Simulation summary

| compound | space group | case | functional | remark | surface energy per unit area [J/m²] |
|---|---|---|---|---|---|
| Zn16Se15Br(0 1 0) surface | Cm | - | r²SCAN | - | 0.2 |
| KBS2(10-11) surface | R-3c | - | r²SCAN | - | 0.2 |
| MnBe2Si | R3m | (11-26) surface | GGA-PBEsol | - | 2.0 |
| wurtz-kesterite Li2ZnSnSe4(0 3 2) surface | - | - | r²SCAN+rVV10 | perhaps lowered by a distortion | 0.5 |
| Na7Sr8Mn8AgH48(1 0 0) surface | Cm | - | r²SCAN | may be polar | 0.4 |
| RhSe2Cl7(1 1 0) surface | P2_1/c | - | r²SCAN+rVV10 | - | 0.1 |
| CuSiAsTe(01-12) surface | R3m | - | r²SCAN+rVV10 | - | 0.4 |
| InGa15Te8Se32 | I-4 | (100) surface | r²SCAN | - | 0.2 |
| HfZrN2 | R-3m | (10-14) surface | r²SCAN+rVV10 | - | 1.9 |
| Ta11Al4 | P2/m | (110) surface | r²SCAN | - | 2.5 |
| Tl2SnTe3 | Pnma | (110) surface | r²SCAN+rVV10 | perhaps lowered by a distortion | 0.3 |
| CdZr3N2(0001) surface | P6_3/mmc | - | r²SCAN | - | 1.6 |
| Nb5Si3B(0001) surface | P6_3/mcm | - | GGA-PBEsol | - | 2.6 |
| SrCu3Si2 | P6/mmm | (10-11) surface | r²SCAN | - | 0.8 |
| PrPt2Zn4(2 0 1) surface | P4_2/mnm | - | r²SCAN | - | 1.3 |
| Ca3IrZn2 | Pnma | (201) surface | r²SCAN | - | 0.7 |
| V2Te2O9(1 1 1) surface | Fdd2 | - | r²SCAN | may be polar | 0.6 |
| La2IrCu3 | Fmmm | (111) surface | r²SCAN | - | 0.9 |
| AgIn2AsSe2(1 1 0) surface | Cc | - | r²SCAN | - | 0.4 |
| VMnGa5(1 0 0) surface | Cmmm | - | r²SCAN | - | 1.2 |
| Na2BaSi4(1 1 0) surface | Ima2 | - | r²SCAN | perhaps lowered by a distortion | 0.5 |
| Ag2BeSnS4(2 1 3) surface | I-42m | - | r²SCAN+rVV10 | may be polar | 0.7 |
| HoNiAl(11-20) surface | P-62m | spin-restricted | r²SCAN | - | 1.5 |
| Ta3C(0001) surface | R-3m | - | r²SCAN | - | 3.0 |